hexagonal LuPt2B [P6222]; r2SCAN meta-GGA; CIE 1976 lightness: 75; a* value: -4; CIELAB b* (+ yellow, − blue): 4; colour coordinate C* (CIELAB): 6
YSc5Rh4 [P4/mmm]; r2SCAN meta-GGA; CIE 1976 lightness: 74; a* value: 4; CIELAB b* (+ yellow, − blue): 12; colour coordinate C* (CIELAB): 13